DFT results

DFT (PBEsol) predicts that the (001) surface of RuPd2NiGe2 in P-4m2 (19.2 Å film) has a mean distance to the nearest neighbour of 2.454 Å, a distance between the film's outermost nuclei of 17.11 Å and a shortest distance between two atoms of 2.420 Å.
DFT (PBEsol) gives the (100) surface plane of As1 B1 In2 P2 in I-4m2, tetragonal (thickness t = 5.7 Å) a mean distance to the nearest neighbour of 2.289 Å, a distance between the film's outermost nuclei of 4.834 Å and a shortest distance between two atoms of 1.927 Å.
DFT (PBEsol) gives the (110) surface plane of thortveitite-type indium digermanate in C2/m, monoclinic (thickness t = 5.2 Å) a mean distance to the nearest neighbour of 1.826 Å, a distance between the film's outermost nuclei of 4.429 Å and a shortest distance between two atoms of 1.753 Å.
DFT (PBEsol) gives the (100) surface plane of Co2 Ge2 Y1 in I4/mmm, tetragonal (thickness t = 7.8 Å) a mean distance to the nearest neighbour of 2.413 Å, a distance between the film's outermost nuclei of 6.302 Å and a shortest distance between two atoms of 2.266 Å.
DFT (PBEsol) gives the (110) surface plane of zinc-blende ZnTe (thickness t = 8.6 Å) a mean distance to the nearest neighbour of 2.581 Å, a distance between the film's outermost nuclei of 6.871 Å and a shortest distance between two atoms of 2.573 Å.
DFT (PBE) predicts that the (010) surface of Ta3CN2 in Amm2 (13.8 Å film) has a mean distance to the nearest neighbour of 2.071 Å, a distance between the film's outermost nuclei of 12.89 Å and a shortest distance between two atoms of 1.983 Å.
DFT (PBE) gives the (010) surface plane of Ge1 O4 Si1 in Cmmm, orthorhombic (thickness t = 6.2 Å) a mean distance to the nearest neighbour of 1.801 Å, a distance between the film's outermost nuclei of 5.655 Å and a shortest distance between two atoms of 1.705 Å.
DFT (PBEsol) gives the (11-20) surface plane of Ni1 Pd1 Si1 in P3m1, trigonal (thickness t = 5.9 Å) a mean distance to the nearest neighbour of 2.340 Å, a distance between the film's outermost nuclei of 4.447 Å and a shortest distance between two atoms of 2.266 Å.
DFT (PBEsol) gives the (11-20) surface plane of Cd1 Sb2 Sn1 in P3m1, trigonal (thickness t = 4.6 Å) a mean distance to the nearest neighbour of 2.739 Å, a distance between the film's outermost nuclei of 3.324 Å and a shortest distance between two atoms of 2.729 Å.
DFT (PBE) gives the (110) surface plane of Al2 Co1 Ni1 in P4/mmm, tetragonal (thickness t = 8.2 Å) a mean distance to the nearest neighbour of 2.443 Å, a distance between the film's outermost nuclei of 6.311 Å and a shortest distance between two atoms of 2.397 Å.
DFT (PBE) predicts that the (010) surface plane of Al5 As4 Ga1 P2 in Cm, monoclinic (thickness t = 6.0 Å) has a mean distance to the nearest neighbour of 2.402 Å, a distance between the film's outermost nuclei of 4.591 Å and a shortest distance between two atoms of 2.343 Å.
DFT (PBEsol) predicts that the (001) surface plane of rock-salt yttrium(III) nitride in Fm-3m, cubic (thickness t = 12.1 Å) has a mean distance to the nearest neighbour of 2.353 Å, a distance between the film's outermost nuclei of 9.588 Å and a shortest distance between two atoms of 2.324 Å.
DFT-LDA gives the (11-20) surface plane of Ba1 Br1 Cu1 O2 Sr1 in R3m, rhombohedral (thickness t = 4.1 Å) a mean distance to the nearest neighbour of 2.155 Å, a distance between the film's outermost nuclei of 2.170 Å and a shortest distance between two atoms of 1.761 Å.
DFT (PBEsol) gives the (001) surface plane of rock-salt aluminium nitride (thickness t = 8.1 Å) a mean distance to the nearest neighbour of 2.016 Å, a distance between the film's outermost nuclei of 6.171 Å and a shortest distance between two atoms of 2.003 Å.
PBE+D3(BJ) gives a free-standing 2D crystal of Pt2 Se3 Te1 in P3m1, trigonal (2L) a mean distance to the nearest neighbour of 2.566 Å, a height between the outermost atoms of 17.44 Å and a mean spacing of the layers of 9.803 Å.
DFT (PBE) gives the (11-20) surface plane of Cd2 Te3 Zn1 in P3m1, trigonal (thickness t = 6.9 Å) a mean distance to the nearest neighbour of 2.733 Å, a distance between the film's outermost nuclei of 5.101 Å and a shortest distance between two atoms of 2.620 Å.